Within VASP (PBEsol with hybrid band edges), phosphorus-doped ZnTe containing 20 mol% CdTe, with a dopant concentration of 10^19.33 cm⁻³, after growth in 10^0 bar of hydrogen at 800 °C and anion share 0.65 is found to have a log₁₀ of the free-hole density n_h in cm⁻³ of 19.31, an acceptor ionization energy E_A of 0.0457 eV, a log₁₀ of the concentration of compensating charges in cm⁻³ of 17.14 and a chemical-potential supersaturation of 0.420 eV.
Si:B (N_B = 10^18.15 cm⁻³, T_growth = 1200 °C) was studied in our DFT code (r2SCAN), where its log₁₀ of the free-hole density n_h in cm⁻³ equals 18.11, its solid solubility as log10(atoms/cm³) equals 20.15 and its chemical-potential supersaturation equals -0.723 eV.
ZnTe, doped with 10^20.1 cm⁻³ As, grown at 1000 °C with anion share 0.2 was studied in HSE (33% exact exchange) defect energies in mass action, where its log₁₀ of the free-hole density n_h in cm⁻³ equals 19.93, its log₁₀ of the concentration of compensating charges in cm⁻³ equals 19.38 and its chemical-potential supersaturation equals 0.110 eV.
Within VASP (PBEsol with hybrid band edges), Ta-doped WS2 (10^20.7 cm⁻³) grown at 1100 °C with an anion share of 0.55 is found to have a log₁₀ of the free-hole density n_h in cm⁻³ of 20.70 and a chemical-potential supersaturation of 0.0950 eV.
Within HSE (33% exact exchange) defect energies in mass action, Zn-doped GaSb (10^20.15 cm⁻³) grown at 700 °C with an anion share of 0.85 is found to have a log₁₀ of the free-hole density n_h in cm⁻³ of 20.15, a log₁₀ of the concentration of compensating charges in cm⁻³ of 18.03 and a chemical-potential supersaturation of -0.265 eV.
WSe2–40% MoSe2 solid solution with 10^19.47 cm⁻³ Nb doping, grown at 1100 °C (anion share 0.6) was studied in VASP (PBEsol), where its log₁₀ of the free-hole density n_h in cm⁻³ equals 19.17, its solid solubility as log10(atoms/cm³) equals 21.21 and its chemical-potential supersaturation equals -0.980 eV.
Within VASP (PBEsol), the 4H polytype of SiC containing 10^16.7 Ga dopant atoms/cm³ after growth at 1550 °C in a 10^−1 bar hydrogen ambient with anion share 1 (remark: hydrogen from H2 or its compound with the anion, whichever gives it the lower chemical potential) is found to have a log₁₀ of the free-hole density n_h in cm⁻³ of 16.51, an acceptor ionization energy E_A of 0.160 eV and a chemical-potential supersaturation of -0.898 eV.
Within VASP (PBEsol with hybrid band edges), SnS, doped with 10^20.4 cm⁻³ Na, grown at 300 °C with anion share 1 and 10^−2.5 bar of hydrogen, annealed at 275 °C (remark: hydrogen from H2 or its compound with the anion, whichever gives it the lower chemical potential) is found to have a log₁₀ of the free-hole density n_h in cm⁻³ of 20.40 and a solid solubility as log10(atoms/cm³) of 19.70.
Ge, doped with 10^20.47 cm⁻³ B, grown at 900 °C was studied in VASP (PBEsol), where its log₁₀ of the free-hole density n_h in cm⁻³ equals 20.47 and its solid solubility as log10(atoms/cm³) equals 19.72.
4H-SiC, doped with 10^20.1 cm⁻³ Al, grown at 1800 °C with anion share 1 was studied in VASP (PBEsol with hybrid band edges), where its log₁₀ of the free-hole density n_h in cm⁻³ equals 17.60, its log₁₀ of the concentration of compensating charges in cm⁻³ equals 17.94 and its chemical-potential supersaturation equals 0.192 eV.
GaAs grown in a hydrogen ambient (10^−1 bar, 550 °C, anion share 0.5) with Cd at a doping level of 10^19.18 cm⁻³ and given a post-growth anneal at 450 °C was studied in VASP (PBEsol), where its log₁₀ of the free-hole density n_h in cm⁻³ equals 19.18 and its chemical-potential supersaturation equals 0.0552 eV.
P-doped ZnTe (10^19.8 cm⁻³) grown at 1000 °C with an anion share of 0.18 was studied in HSE (33% exact exchange) defect energies in mass action, where its log₁₀ of the free-hole density n_h in cm⁻³ equals 19.71, its log₁₀ of the concentration of compensating charges in cm⁻³ equals 18.88, its solid solubility as log10(atoms/cm³) equals 19.76 and its chemical-potential supersaturation equals 0.0159 eV.